Task: estimate the r²SCAN result for a Si_Zr-Vac_O pair in baddeleyite (zirconium(IV) oxide) (charge 0, on the O site with 3 Zr at 2.05 to 2.16 Å, atom: Zr with 6 O at 2.02 to 2.18 Å, 2.2 Å from the defect).
Answer: Bader charge of Zr (ground state) 2.61 e and change in the Bader charge of Zr (from the perfect crystal) -0.05 e

Q: What does r²SCAN give for S on O's site next to Zr on Si's site in α-quartz SiO2 [P3221] (charge +2, atom: Zr with 6 O at 1.89 to 2.49 Å and 1 S at 3.02 Å, part of the defect)?
A: The Bader charge of Zr (ground state) is 2.64 e.

Q: What does r2SCAN on r2SCAN+rVV10 geometries give for a Zr atom (in C11H24N3Zr; bonded to 3 N and 5 C, and to O of the surface) of reacted ZrCp(NMe2)3 (turned into C11H24N3Zr (with H from the slab, on O)) on OH/H-terminated Si0.5Ge0.5(100) (OH on Si and H on Ge of each dimer, alternating sides along the row) (at a coverage of 0.82/nm²) (remark: one random arrangement of the alloy; other products may be lower)?
A: The Bader charge of Zr (ground state) is 2.38 e.

Task: estimate the r²SCAN result for a F_O-Zr_Hf pair in m-hafnium(IV) oxide (charge -1, on the O site with 3 Hf at 2.04 to 2.14 Å, atom: Zr with 6 O at 2.10 to 2.30 Å and 1 F at 2.26 Å, part of the defect).
Answer: Bader charge of Zr (ground state) 2.21 e

Q: What does r2SCAN on r2SCAN+rVV10 geometries give for a Zr atom (in C9H17N2Zr; bonded to 2 N and 5 C, and to 2 O of the surface) of the adsorbed product of the step O-H* + ZrCp(NMe2)3 → O-Zr(C5H5)(NMe2)2* + HNMe2 on hydroxylated wurtzite ZnO(0001), with 5.6 bridging OH per nm² (coverage 0.92 per nm²) (remark: the slab has an unscreened polarization field; the product may have lower forms)?
A: The Bader charge of Zr (ground state) is 2.40 e, the Bader charge of Zr (with the core hole, counting its charge) is 2.33 e and the adsorbate's gain of Bader electrons with the core hole (which overstates the charge transfer) is 0.49.